{"compound": "H/Ge(100)-(2×1) at 1 ML coverage (one H on each dimerized Ge)", "system": "band of the rock of CH2 bonded to C and N (mixed with the rock of CH3 bonded to C; one mode per cell) at the reacting site after the step Ge-H* + Hf(NEtMe)4 → Ge-NEtMe* + HfH(NEtMe)3, computational cell 1.3 nm² in area", "method": "PBEsol", "remark": "not checked against measurements; the product may have lower forms", "per-cell infrared absorption intensity for light polarized normal to the surface [km/mol]": 0.9}
{"compound": "α-cristobalite SiO2(101) with 4.9 single silanols per nm²", "system": "band of the O-H stretch of hydrogen-bonded OH bonded to Si (the lower in wavenumber of 2 such; one mode per cell) at the reacting site before the step In-O-H* + HfCl4 → In-O-HfCl3* + HCl (earlier: InMe3 binds at O-H and loses Me as CH4, then H2O replaces the grafted group's Me with OH, releasing CH4 (twice)), 1.6 nm² cell", "method": "r²SCAN+rVV10", "remark": "not checked against measurements", "per-cell infrared absorption intensity for light polarized normal to the surface [km/mol]": 170}
{"compound": "otherwise hydrogen-covered silicon (110) face", "system": "band of the bend of SiH bonded to Ge (mixed with the bend of H bonded to two Si; one mode per cell) at the reacting site after the step SiH2Cl* → SiH* + HCl(g) (at two bonded surface atoms (Ge-SiH2Cl and Ge-H)), computational cell 1.3 nm² in area", "method": "r²SCAN+rVV10", "remark": "not checked against measurements; the product may have lower forms", "per-cell infrared absorption intensity for light polarized normal to the surface [km/mol]": 2.7}
{"compound": "adsorbate-free Si0.25Ge0.75(001)-2×1", "system": "band of the Si-C stretch of CH3 bonded to Si (mixed with the wag of SiH2 bonded to C and Si; one mode per cell) at the reacting site after the step SiH3CH3(g) → SiH2CH3* + H* (at the two atoms of one dimer (bare Si and bare Si)), computational cell 2.5 nm² in area", "method": "r²SCAN+rVV10", "remark": "not checked against measurements; the product may have lower forms", "per-cell infrared absorption intensity for light polarized normal to the surface [km/mol]": 14}
{"compound": "hydroxylated α-Al2O3(0001) surface with 15.3 bridging OH groups per nm²", "system": "band of the rock of CH3 bonded to Si (mixed with the bend of OH bonded to two Al; the highest in wavenumber of 3 such; 3 modes per cell) at the reacting site before the step O-SiMe3* + AlMe3 → O-AlMe2* + SiMe4 (earlier: SiMe3(NMe2) binds at O-H and loses NMe2 as HNMe2), computational cell 1.4 nm² in area", "method": "PBEsol", "remark": "not checked against measurements; rough, from few k-points", "IR band intensity per simulation cell (sum over both field directions parallel to the surface) [km/mol]": 220}
{"compound": "bare ruthenium (0001) substrate", "system": "band of the symmetric C-H stretch of CH3 bonded to three Ru (2 modes per cell) at the reacting site before the step AlMe2* → AlMe* + Me* (earlier: AlMe3 monomer dissociates at its bond to Me), computational cell 1.0 nm² in area", "method": "rev-vdW-DF2", "remark": "not checked against measurements; one Me had left the Al atom beforehand, which the equation doesn't show; other bonds also changed, which the equation doesn't show", "per-cell infrared absorption intensity for light polarized normal to the surface [km/mol]": 0.3}
{"compound": "bare InP(110)", "system": "band of the symmetric Mo-O stretch of O bonded to In and Mo (one mode per cell) at the reacting site after the step MoO2Cl2 → MoO2Cl* + Cl*, 1.5 nm² cell", "method": "r²SCAN+rVV10", "remark": "not checked against measurements; the product may have lower forms", "per-cell infrared absorption intensity for light polarized normal to the surface [km/mol]": 0.4}
{"compound": "β-Si3N4(0001) with NH2 and NH coverages of 6.0 and 6.0 nm⁻²", "system": "band of the rock of NH2 bonded to Si (mixed with the motion of the slab's own bonds; one mode per cell) at the reacting site before the step N-Hf(NH2)(NMe2)2* + NH3 → N-Hf(NH2)2(NMe2)* + HNMe2 (earlier: Hf(NMe2)4 binds at N-H and loses NMe2 as HNMe2, then NH3 replaces the grafted group's NMe2 with NH2, releasing HNMe2), computational cell 1.5 nm² in area", "method": "rev-vdW-DF2", "remark": "not checked against measurements", "per-cell infrared absorption intensity for light polarized normal to the surface [km/mol]": 1.2}
{"compound": "hydroxylated (0001) face of La2O3 in the hexagonal phase with an areal density of 10.0 OH per nm²", "system": "band of the bend of OH bonded to three La (the 4th highest in wavenumber of 4 such; one mode per cell) at the reacting site before the step O-H* + HfCl4 → O-HfCl3* + HCl, computational cell 1.2 nm² in area", "method": "PBEsol", "remark": "not checked against measurements; one of several forms of this termination; rough, from few k-points", "IR band intensity per simulation cell (sum over both field directions parallel to the surface) [km/mol]": 1.0}
{"compound": "bare tungsten (110) substrate", "system": "band of the C-H stretch of CH bonded to two C and Ru (5 modes per cell) at the reacting site after the step RuCp2 → Ru(C5H5)* + C5H5*, computational cell 1.1 nm² in area", "method": "r²SCAN+rVV10", "remark": "not checked against measurements; the product may have lower forms", "per-cell infrared absorption intensity for light polarized normal to the surface [km/mol]": 2.3}
{"compound": "MgO(111) bearing 13.1 bridging OH per nm²", "system": "band of the rock of CH3 bonded to N (the 2nd highest in wavenumber of 3 such; 3 modes per cell) at the reacting site after the step O-H* + Hf(NMe2)4 → O-Hf(NMe2)3* + HNMe2, computational cell 0.9 nm² in area", "method": "PBEsol", "remark": "not checked against measurements; the product may have lower forms; rough, from few k-points", "IR band intensity per simulation cell (sum over both field directions parallel to the surface) [km/mol]": 26}
{"compound": "bare iridium (111) substrate", "system": "band of the umbrella of CH3 bonded to C (one mode per cell) at the reacting site after the step Ru(EtCp)2 → C14H17Ru* + H* (Ru(EtCp)2 dissociates at a C-H bond of an ethyl's CH3), computational cell 1.0 nm² in area", "method": "rev-vdW-DF2", "remark": "not checked against measurements; the product may have lower forms", "per-cell infrared absorption intensity for light polarized normal to the surface [km/mol]": 0.1}
{"compound": "HfO2(-111) (monoclinic, hydroxylated, terminal OH 2.3/nm², bridging OH 2.3/nm²)", "system": "band of the Si-O stretch of O bonded to Hf and Si (one mode per cell) at the reacting site after the step O-H* + Si(nPr)Cl3 → O-Si(nPr)Cl2* + HCl, computational cell 1.3 nm² in area", "method": "PBEsol", "remark": "not checked against measurements; the product may have lower forms", "per-cell infrared absorption intensity for light polarized normal to the surface [km/mol]": 62}
{"compound": "a-InGaZnO4 (6.9 OH/nm²)", "system": "band of the antisymmetric Zn-O stretch of O bonded to Al and two Zn (mixed with the skeletal bend at Al bonded to two Cl and two O; one mode per cell) at the reacting site before the step O-AlCl2* + H2O → O-AlCl(OH)* + HCl (earlier: AlCl3 monomer binds at O-H and loses Cl as HCl), computational cell 1.2 nm² in area", "method": "PBEsol", "remark": "not checked against measurements; one small patch, and a learned potential made the glass", "per-cell infrared absorption intensity for light polarized normal to the surface [km/mol]": 0.1}
{"compound": "bare aluminum (111) substrate", "system": "band of the skeletal bend at CH bonded to two C (mixed with the bend of CH bonded to two C; the higher in wavenumber of 2 such; one mode per cell) at the reacting site after the step RuCp2 → Ru(C5H5)* + C5H5*, computational cell 1.1 nm² in area", "method": "r²SCAN+rVV10", "remark": "not checked against measurements; the product may have lower forms", "per-cell infrared absorption intensity for light polarized normal to the surface [km/mol]": 1.5}
{"compound": "hydroxylated β-Ga2O3(010) surface with 5.8 terminal and 5.8 bridging OH groups per nm²", "system": "band of the antisymmetric Ga-O stretch of OH bonded to two Ga (mixed with the Ga-O stretch of OH bonded to Ga; 8 modes per cell), computational cell 1.4 nm² in area", "method": "r²SCAN+rVV10", "remark": "not checked against measurements; noisy force constants; less sure, as it couples to atoms that were held", "per-cell infrared absorption intensity for light polarized normal to the surface [km/mol]": 16}
{"compound": "bare molybdenum (110) substrate", "system": "band of the symmetric Mo-C stretch of C bonded to three Mo and O (one mode per cell) at the reacting site after the step CoCp(CO)2 → Co(C5H5)(CO)* + CO*, computational cell 1.1 nm² in area", "method": "rev-vdW-DF2", "remark": "not checked against measurements; the product may have lower forms", "per-cell infrared absorption intensity for light polarized normal to the surface [km/mol]": 0.0}
{"compound": "bare rhodium (111) substrate", "system": "band of the umbrella of CH3 bonded to O (one mode per cell) at the reacting site before the step OMe* + H* → MeOH (earlier: MeOH dissociates at a bond to H), computational cell 1.0 nm² in area", "method": "PBEsol", "remark": "not checked against measurements", "per-cell infrared absorption intensity for light polarized normal to the surface [km/mol]": 0.8}
{"compound": "AlN(10-10) with all Al on-top sites singly occupied by NH2 and all N on-top sites by H", "system": "band of the bend of NH bonded to Al and Hf (mixed with the rock of NH2 bonded to Al; the lower in wavenumber of 2 such; one mode per cell) at the reacting site after the step N-H* + Hf(NMe2)4 → N-Hf(NMe2)3* + HNMe2, computational cell 0.9 nm² in area", "method": "PBEsol", "remark": "not checked against measurements; the product may have lower forms; rough, from few k-points", "IR band intensity per simulation cell (sum over both field directions parallel to the surface) [km/mol]": 33}
{"compound": "hydroxylated monoclinic ZrO2(001), with 7.5 bridging OH per nm²", "system": "band of the O-H stretch of hydrogen-bonded OH bonded to two Zr (2 modes per cell) at the reacting site before the step O-H* + HfCl4 → O-HfCl3* + HCl, 1.1 nm² cell", "method": "rev-vdW-DF2", "remark": "not checked against measurements", "per-cell infrared absorption intensity for light polarized normal to the surface [km/mol]": 7.8}
{"compound": "adsorbate-free GaN(10-10)", "system": "band of the antisymmetric Ga-N stretch of N bonded to three Ga and Hf (mixed with the symmetric Hf-N stretch of N bonded to three Ga and Hf; the highest in wavenumber of 3 such; one mode per cell) at the reacting site after the step Hf(NMe2)4 → Hf(NMe2)3* + NMe2*, computational cell 1.0 nm² in area", "method": "PBEsol", "remark": "not checked against measurements; the product may have lower forms; rough, from few k-points", "IR band intensity per simulation cell (sum over both field directions parallel to the surface) [km/mol]": 330}